## rhombohedral LaAlO3, point defect Fe_Al, total magnetic moment 4 μB for q = +1 and 5 μB for q = 0
DD-r2SCAN results
remark: such values missed their lab check
full width at half maximum of the emission band at 0 K for electron capture at charge +1: 0.66 eV

## Si, In_Si-O_i, total magnetic moment 1 μB for q = 0 and 0 μB for q = -1
DFT-HSE06 results
remark: the pair isn't bound at some charges; one vibration describes it poorly; such values missed their lab check
effective mode energy in charge state 0, one-dimensional 0/-1 configuration coordinate: 22 meV
S (q = -1, from the q = 0 geometry): 14
effective mode energy in charge state -1, one-dimensional 0/-1 configuration coordinate: 25 meV
full width at half maximum of the emission band at 0 K for electron capture at charge 0: 0.08 eV

## reaction Rh(EtCp)(chd)* → Rh(chd)* + (EtCp)* on Rh(211) precovered with 7.9 O per nm², 1.78 nm² cell, chd: 1,3-cyclohexadiene
r2SCAN+rVV10//rev-vdW-DF2 results
remark: the same calculation in rev-vdW-DF2 missed its lab check on clean surfaces' barriers; a lower path may have been missed; the slab's lower magnetic state isn't used
Ea,app (from the gas-phase reactant): -1.47 eV

## SiO2 on strained Si0.75Ge0.25(001) lattice-matched in plane to Si, Si dangling bond (backed by three Si) (charge -1; 0.5 Å into the Si0.75Ge0.25 from the interface; nearest its centre are Si at 0.0 Å, Si at 2.4 Å and Si at 2.4 Å) in a stack
PBEsol on HSE06 geometries results
remark: atoms' shifts narrowly missed their lab check; one small model of the interface; the alloy is an ordered stand-in
initial-state contribution to the defect-induced Si 2p binding-energy shift ΔEB, averaged over 2 atoms 3.7 Å from the defect center (algebraically lower of 2 distinct shifts at that distance): -0.38 eV
defect-induced chemical shift of the silicon 2p binding energy (initial state, one atom, higher-valued of 2 environments at 3.7 Å from the defect centre): -0.26 eV
initial-state contribution to the defect-induced O 1s binding-energy shift of an atom 3.9 Å from the defect's center: -0.29 eV
initial-state contribution to the defect-induced Si 2p binding-energy shift of an atom 3.9 Å from the defect's center: -0.35 eV
mean initial-state Si 2p core-level shift (CLS) in binding energy due to the defect for 3 atoms at 4.0 Å from its centre: -0.36 eV
initial-state contribution to the defect-induced O 1s binding-energy shift of an atom 4.0 Å from the defect's center: -0.26 eV

## amorphous In-Zn oxide (In:Zn = 5:1), In atom (bonded to 6 O; to 5 O without the defect; 2.47 Å from the defect) at interstitial H (charge -1; as a hydroxyl; nearest metals In at 2.5 Å, In at 2.5 Å, In at 2.6 Å, In at 2.9 Å and In at 2.9 Å)
DFT-r2SCAN results
remark: such values missed their lab check, which had only other elements; a learned potential made the glass; the structure isn't a minimum in HSE06; it may ionize in a larger cell; metals trap two of the electrons, and in HSE06 such forms are almost never as stable as charge +1; includes a lasting rearrangement of the glass
¹¹⁵In quadrupolar coupling constant C_Q: 269 MHz
asymmetry parameter of the nuclear quadrupole interaction: 0.24

## amorphous mixed oxide of indium, gallium and zinc in the atomic proportions 5:1:3, O atom (bonded to 2 In and 2 Zn; 2.51 Å from the defect) at an O vacancy with one H 2.4 Å away (charge -1; as H on metal; the missing O was bonded to 2 In, 1 Ga and 1 Zn; the metals nearest to the vacant site are In at 1.5 Å, In at 1.8 Å, Zn at 2.6 Å, Ga at 2.9 Å and Zn at 3.7 Å)
LAK on r2SCAN geometries results
remark: such values missed their lab check; a learned potential made the glass; it may ionize in a larger cell; metals trap two of the electrons, and in HSE06 such forms are almost never as stable as charge +1
electric quadrupole coupling constant C_Q of the O-17 nucleus: 1.93 MHz

## GaN (P63mc), sodium interstitial at an a-type edge dislocation threading along [0001], Burgers vector 1/3⟨11-20⟩, line along [0001], glide plane (1-100), core structure: 5/7 ring, one defect per 10.4 Å of line
DFT-r2SCAN results
Na nearest-neighbour distance at the dislocation core (q = +1): 2.24 Å
Loewdin partial charge of the sodium atom at the dislocation core, for overall defect charge +1: 0.84 e
separation between the most favourable binding site and the centre of the dislocation core in charge state +1: 1.3 Å
excess Voronoi cell volume in the defect-free core at its preferred segregation site (charge state +1): 4.6 %

## amorphous mixed oxide of indium, gallium and zinc in the atomic proportions 3:1:1, O atom (bonded to 4 In; to 3 In without the defect; 2.96 Å from the defect) at an O vacancy (charge 0; the missing O was bonded to 2 In and 2 Zn; nearest metals In at 1.6 Å, In at 1.8 Å, Zn at 2.3 Å, Zn at 2.5 Å and Zn at 3.2 Å)
DFT-r2SCAN results
remark: such values missed their lab check; a learned potential made the glass; includes a lasting rearrangement of the glass
electric quadrupole coupling constant C_Q of the O-17 nucleus: 3.82 MHz
asymmetry parameter of the nuclear quadrupole interaction: 0.71

## CO on alpha-cristobalite SiO2(101) bearing 4.9 surface Cl per nm², 0.61 intact molecules per nm²
r2SCAN+rVV10 results
remark: not checked against measurements
adsorption energy (negative if bound): -0.16 eV

## rutile GeO2 (P42/mnm), W on Ge's site, charge +2
DFT-HSE06 results
on-site force constant of W along the softest direction: 29.9 eV/Å²
intermediate principal value of the onsite force-constant tensor Φii of the tungsten atom: 38.8 eV/Å²
on-site IFC of W (stiffest axis): 53.1 eV/Å²

## 3C-SiC (F-43m), P on Si's site next to a vacancy of C, 3C polytype, charge 0, spin 1/2, about Cs symmetry, nucleus: C with 4 Si at 1.88 to 1.89 Å, 1.89 Å from the atom with the most spin, mean of 2 alike
DD-PBE0 on HSE06 geometries results
isotropic ¹³C hyperfine coupling constant: 4.46 MHz
axial component b of the carbon-13 hyperfine tensor (A∥ = a + 2b): 2.55 MHz
net spin within the atom's Voronoi cell: 0.024 electrons

## unsupported 6-cation-layer HfO2 (001) slab cleaved from the monoclinic P21/c phase, p(2×1), clean surfaces, 1 Zr on Hf sites per 53 Å², dopants in the top cation layer
r2SCAN on r2SCAN+rVV10 geometries results
remark: the same calculation in r2SCAN+rVV10 missed its lab check
segregation energy from the film's middle (negative if favorable): -0.177 eV per Zr

## amorphous mixed oxide of indium, gallium and zinc in the atomic proportions 1:3:6, Ga atom (bonded to 4 O; 3.42 Å from the defect) at an O vacancy (charge +2; the missing O was bonded to 1 Ga and 3 Zn; nearest metals Ga at 2.0 Å, Zn at 2.1 Å, Zn at 2.7 Å, Zn at 2.8 Å and Ga at 3.4 Å)
DFT-r2SCAN results
remark: not checked against measurements; a learned potential made the glass; without the cell's charged background, about 0.2 eV higher per unit of positive charge; with the core hole its sign may differ
Ga 1s binding energy shift in the initial-state approximation, relative to the Ga mean in the pristine film: 0.33 eV
initial-state Ga 1s core-level binding energy shift relative to the same atom in the defect-free structure: 0.21 eV

## product complex of the gas-phase protolysis YCp3 + HI → YCp2I + CpH, singlet spin state
PBE0-D3(BJ)//ωB97X-D3(BJ) results
remark: not checked against measurements
H − H(separated reactants) at 298 K: -112.4 kJ/mol

## clean Ge(001)-(2×1) apart from the reaction site, reaction SiH3* → SiH2* + H* (decomposition of an adsorbed fragment; the group's H moves to a surface Ge atom that is three or more bonds from its site, and its Si atom bonds to a surface Ge atom that is two bonds from its site) at the two atoms of one dimer (Ge-SiH3 and Sn-H), 2.56 nm² surface cell
HSE06-D3(BJ)//r2SCAN+rVV10 results
remark: r2SCAN+rVV10 missed its lab check on barriers; a bare dimer is flat rather than buckled in some state; a spin crossing wasn't calculated; a structure isn't fully relaxed
Ea: 1.31 eV
reverse activation barrier Ea(rev): 0.93 eV

## amorphous In2O3, In atom (bonded to 5 O and 1 H; to 6 O without the defect; 2.13 Å from the defect) at an O vacancy holding two H (charge +2; as one H on metal and a hydroxyl; the missing O was bonded to 4 In; nearest metals In at 2.0 Å, In at 2.3 Å, In at 2.4 Å, In at 2.9 Å and In at 4.0 Å)
DFT-r2SCAN results
remark: not checked against measurements; a learned potential made the glass; without the cell's charged background, about 0.2 eV higher per unit of positive charge; with the core hole its sign may differ
In 1s binding energy shift in the initial-state approximation, relative to the In mean in the pristine film: 0.37 eV
initial-state In 1s core-level binding energy shift relative to the same atom in the defect-free structure: 0.30 eV

## SiO2 on biaxially strained Si0.5Ge0.5(001) (in-plane lattice constant of Si), Si dangling bond (backed by two Si and one Ge, a centre of the Pb family) near the interface, 0.9 Å into the Si0.5Ge0.5 from interface 1, total charge 0, reaction: Si• + HCl → Si-Cl + H
HISS results
remark: one path at one site in one model; the released atom ends up bonded, not free; the products have a lower arrangement; not checked against measurements
ΔE = E_final − E_initial: -0.29 eV

## thermal ALD of ZrSi2 on Si-terminated ZrSi2(021) (axes c < a < b) from ZrCpCl3, then SiH4, then H2, doses: 10 Pa for 2 s then 100 Pa for 10 s then 100 Pa for 10 s, with 5 s purges
a mean-field microkinetic model on optB88-vdW//rev-vdW-DF2 (worse than guessing on published processes) results
remark: this model missed its lab check; the model has no sink for the precursor's carbon, so any that stays limits growth; no growth of ZrSi2, with solid SiC favoured; that may be false, as this functional puts deposition too far uphill
net Si loading per cycle at T = 400 °C: 0.049 atoms/nm²
net Zr loading per cycle at T = 400 °C: 0.025 atoms/nm²

## the reaction Al(Me-amd)(C2H5)* → Al(C2H5)* + Me-amd* on Al/Cu-terminated η2-CuAl(001) (axes b < c < a), Me-amd: N,N'-dimethylacetamidinate
optB88-vdW//rev-vdW-DF2 results
remark: this method puts whole depositions too far uphill
reaction energy with each species adsorbed separately: 0.50 eV

## pristine Ni(111), ordered monolayer of the carboxylic acid C9H18O2 (R-COOH → RCOO* + ½ H2, R = octyl), 2-molecule cell, 5.5 molecules/nm²
r2SCAN+rVV10 on rev-vdW-DF2 geometries results
remark: this kind of calculation missed its lab check; such changes were mostly too negative
ΔWF upon coating: -1.40 eV

## Fe_1 on Ta(100)
r2SCAN+rVV10 results
remark: functionals disagree on its spin
nearest-neighbor Ta distance at the lowest-energy site: 2.55 Å
height above the topmost atom of the clean surface at the most stable adsorption site: 1.41 Å
Bader charge in the most favourable adsorption site: -0.70 e
unsigned Hirshfeld spin moment of the adatom in its ground-state adsorption site: 2.37 Bohr magnetons

## amorphous HfO2 on amorphous In2O3, O vacancy with added 2 H (charge +4; 5.2 Å into the amorphous In2O3 from the interface; nearest its centre are O at 1.7 Å, In at 1.8 Å and O at 1.9 Å) in a stack
PBEsol on HSE06 geometries results
remark: atoms' shifts narrowly missed their lab check; one small model of the interface; includes a wider rearrangement of the stack; an unsure alignment; the passivant doesn't stay bonded at the defect
initial-state contribution to the defect-induced O 1s binding-energy shift of an atom 5.8 Å from the defect's center: 0.42 eV

## gaseous IrMeF2, name: difluoro(methyl)iridium
G0W0@ωB97X-D3(BJ)//ωB97X-D3(BJ) results
remark: not checked against measurements
ionisation energy of occupied level 1, counted from the highest, degenerate levels grouped: 9.5 eV
ionisation energy of occupied level 2, counted from the highest, degenerate levels grouped: 9.8 eV
ionisation energy of occupied level 3, counted from the highest, degenerate levels grouped: 10.3 eV
ionisation energy of occupied level 4, counted from the highest, degenerate levels grouped: 10.5 eV
ionisation energy of occupied level 5, counted from the highest, degenerate levels grouped: 10.8 eV
ionisation energy of occupied level 6, counted from the highest, degenerate levels grouped: 10.8 eV

## SiH4(ads) → SiH3(ads) + H(ads) on Mo(321) at a F precoverage of 10.8 nm⁻², surface cell area 1.11 nm²
harmonic transition-state theory on rev-vdW-DF2 results
remark: this method missed its lab check on clean surfaces' barriers; the layer rearranges into a higher form than its reference, and a lower one may exist; the saddle has no imaginary mode on a rigid slab
log10 of the reverse rate constant in s⁻¹ at 300 °C, per site at unit coverages: 9.0

## (-111) surface of monoclinic ZrO2, hydroxylated with 4.5 bridging OH per nm², reaction O-AlEt2* + H2O → O-AlEt(OH)* + C2H6 (co-reactant's ligand exchange; following O-H* + AlEt3 → O-AlEt2* + C2H6; the grafted Al is bonded to two O of the surface), 1.33 nm² supercell
r2SCAN+rVV10 results
highest occupied level of the slab relative to the vacuum level before the reaction: -6.01 eV
lowest unoccupied eigenvalue of the slab prior to the step (E_vac = 0): -2.36 eV
Δμ⊥ per cell (TS minus unreacted surface, positive toward vacuum): 0.02 e Å

## amorphous WO3, reaction W-O + NH3 → W-NH2 + H-O of one molecule with one W-O bond, at one 1.83 Å bond picked for a low product, with the attacked W bonded to 6 O, and the leaving O to 2 W at an angle of 112° to the bond
transition-state theory on r2SCAN+rVV10 results
remark: not checked against measurements; a learned potential made the glass; other bonds change too; its cells are open ones, with large voids; the search is unsure in glasses with a metal; the attacked bond doesn't fully break; no tunnelling or back reaction
log10 rate coefficient (s⁻¹, molecule already at the bond, 400 °C): 2.7
log10 per-bond rate (s⁻¹, equilibrated with 1 bar of gas, 400 °C): 2.7
log10 rate coefficient (s⁻¹, molecule already at the bond, 900 °C): 6.9
log10 per-bond rate (s⁻¹, equilibrated with 1 bar of gas, 900 °C): 5.8

## PF3* → PF2* + F* on the Al-terminated NiAl(100) surface
rev-vdW-DF2 results
remark: this method missed its lab check; further bonds break past the saddle
forward barrier Ea,fwd, referenced to the adsorbed reactant: 0.07 eV
Ea,app (from the gas-phase reactant): -2.27 eV

## β-Ga2O3(010), fluorinated to 2.9 nm⁻² terminal and 8.7 nm⁻² bridging F, surface Ga atom (bonded to 3 F and 3 O; 1.5 Å below the adsorbate-free surface's top heavy atom) beside reacted HfCl4 (split into Cl3Hf (on F and Ga) and Cl (on Ga)), surface concentration Γ = 0.73 nm⁻²
PBEsol ΔSCF on r2SCAN+rVV10 geometries results
remark: its lab check passed, but had no case like this; the surface is metastable, as it has a lower form; other products may be lower
gallium 2p3/2 core-electron binding energy shift (ΔCEBE) from the same level in the substrate: -0.22 eV

## bare monoclinic HfO2(001), Cl atom (bonded to Zr, and to Hf of the surface; one of 2 alike) of intact adsorbed ZrCl4, coverage 0.95 per nm²
PBEsol ΔSCF on r2SCAN+rVV10 geometries results
remark: its lab check passed, but had no case like this; the surface is metastable, as it has a lower form; partly dissociated, with a bond stretched by over 18%; a bond of the surface opens
Cl 2p3/2 core ionization energy (relative to the vacuum level of the surface with no adsorbate, calibrated using one experimental peak): 204.18 eV

## MgAl2O4 spinel, point defect Ni_Al
DFT-HSE06 results
remark: less sure for a partly filled d or f shell; the host's gap may be too narrow; this method missed its lab check
donor level (0/+1) above Ev: 1.78 eV
donor level (0/+1) below Ec: 5.40 eV
acceptor level (-1/0) above Ev: 2.59 eV
acceptor level (-1/0) below Ec: 4.59 eV

## the reaction CH3CH(CH3)OH* → CH3CH(CH3)O* + H* on Ru(0001) precovered with 1.3 dmpd per nm², 1.59 nm² cell, dmpd: 2,4-dimethylpentadienyl
rev-vdW-DF2 results
remark: this method missed its lab check on clean surfaces' barriers; any barrier to entering the layer is left out
Ea,app (from the gas-phase reactant): -0.19 eV

## ordered Mg0.75Cd0.25Te (P-43m), point defect Ta_Cd, ordered alloy
DFT-HSE06 results
remark: a charge may not be stable
max. stable charge state q: 3 e